DFT results

La4Fe4Si3Ge5 (Cm) | HISS | density of states within about 0.4 eV of the Fermi energy: 0.340 states/eV per atom
Zr$_{5}$Hf$_{2}$C$_{7}$ (R-3m), neutral missing zirconium atom (site 1 of 3), simulation box of 42 atoms | PBEsol | density of states within about 0.4 eV of the Fermi energy: 0.279 states/eV per atom
ScY$_{3}$La$_{2}$Te$_{6}$ (P-1) | r2SCAN+D3(BJ) | density of states within about 0.4 eV of the Fermi energy: 0.665 states/eV per atom
Zr2CrWTa4C8 (P-1) | PBEsol (remark: doubtful: it relaxed to a cell whose proportions differ from the given one's by over 8%) | density of states within about 0.4 eV of the Fermi energy: 0.350 states/eV per atom | spin polarisation near the Fermi level: 1.68 % | max. Γ phonon freq. (computed cell): 710.5 cm-1 | maximum site-projected spin moment: 1.750 μ_B | formation energy referenced to the C2/m phases of ZrCrTa$_{2}$C$_{4}$ and ZrWTa$_{2}$C$_{4}$: -4.244 meV per atom
Co2FeAl (Fm-3m), Ti substituting for Al, 1 in 8 | r2SCAN+rVV10 (remark: doubtful) | density of states within about 0.4 eV of the Fermi energy: 0.278 states/eV per atom | spin polarisation near the Fermi level: 32.16 % | net spin magnetic moment per cell: 41 μ_B | maximum site-projected spin moment: 3.010 μ_B
AlZn$_{2}$Ca$_{4}$ (R-3m) | mTASK | density of states within about 0.4 eV of the Fermi energy: 0.547 states/eV per atom
Pt$_{2}$La$_{2}$Ge$_{3}$ (P2$_{1}$/m), gallium substituting for germanium (3-fold site), 1-in-12 replacement | PBEsol | density of states within about 0.4 eV of the Fermi energy: 0.436 states/eV per atom
Ti (P6/mmm), Li substituting for Ti (14-fold site), 2.78% Li | PBEsol | density of states within about 0.4 eV of the Fermi energy: 1.131 states/eV per atom